First-principles data

Compound, Space group, Case, measured, Method, Remark, Work function [eV]
orthorhombic indium monosulfide, -, "(010) surface, 21.4 Å thick film", -, PBEsol, -, 4.4
hcp hafnium, -, "(10-10) surface, 5.5 Å thick film", "Hf (P63/mmc): work function = 3.65 eV (polycrystal, preferred literature value)", PBE, -, 4.0
ordered Ta0.5Nb0.5C, "C2/m, No. 12", "(010) surface, 7.9 Å thick film", -, r²SCAN, -, 3.8
Ta2NbC3, "I4/mmm, No. 139", "(001) surface, 13.5 Å thick film", -, PBE, -, 3.7
PdTa2S2Se4, "C2/m, No. 12", "2D form, 2-layer", -, vdW-DF-C09, -, 5.4
WVO4, "Cmmm, No. 65", "(010) surface, 3.4 Å thick film", -, PBE, -, 4.8
TiTaAl4, "Amm2, No. 38", "(010) surface, 5.9 Å thick film", -, PBEsol, -, 4.4
MoIr, R-3m, "(10-10) surface, 3.9 Å film", -, PBEsol, -, 4.8
thallous oxide, -, "F dopant on an O site in a sheet, site fraction 1/12", -, PBEsol, doubtful, 3.8
VTiO4, "Cmmm, No. 65", "(100) surface, 13.0 Å thick film", -, PBE, -, 5.6
Nb2CS2, -, 2D form, -, rSCAN, -, 5.8
CoNiAl2, "Pmma, No. 51", "(100) surface, 6.1 Å thick film", -, PBEsol, -, 4.9